| Compound | Space group | Case | Functional | Result |
|---|---|---|---|---|
| Ca₃I₈K₂ | #12 | - | HSE06 | calculated minimum vertical gap between the valence and conduction bands 5.11 eV |
| Au₁₇Ba₂ | #166 | treated as non-magnetic | r2SCAN | volume 20 Å³/atom |
| KBiW2O8 | C2/c | (010) surface | r2SCAN | ionization energy 5.3 eV |
| AlHoPd | #189 | - | r2SCAN | D_calc 8.48 g/cc; formation energy with respect to competing phases 14 meV/atom; DOS at the Fermi level 0.62 per eV per atom |
| Na2AlBO4 | I-4 | - | r2SCAN | D_calc 2.98 g/cc; formation energy with respect to competing phases 49 meV/atom; cohesive energy 5.49 eV/atom |
| Cr3GeN | P-421m | j: 0.35, double counting: fixed, kelvin: 600 | PBEsol+DMFT at 600 K with J = 0.35 eV and a fixed double counting, paramagnetic | DMFT gap in the paramagnetic phase 0.0 eV; DMFT quasiparticle mass enhancement m*/mb 1.40; γ per formula unit (DMFT) 21.3 mJ/(mol K²); largest persistent on-site moment along one axis in the paramagnetic DMFT solution 0.30 μ_B; maximum DMFT instantaneous local moment √⟨m_z²⟩ 1.84 μ_B |
| Er₅Ge₃N | #193 | - | r2SCAN+rVV10 | volume 21 Å³/atom |
| BaPo (barium polonide) | #225 | - | the RPA on a second structure type (on r2SCAN's orbitals) | relative energy of the zincblende structure in the random-phase approximation 384 meV/atom |